Calculated properties

At the PBE0-D3(BJ)//ωB97X-D3(BJ) level, the gas-phase ion-pair formation e⁻ + GaF3(SMe2) → GaF2(SMe2)⁺ + F⁻ + e⁻ (remark: not checked against measurements) shows a thermochemical threshold E_th(0 K) of 8.97 eV.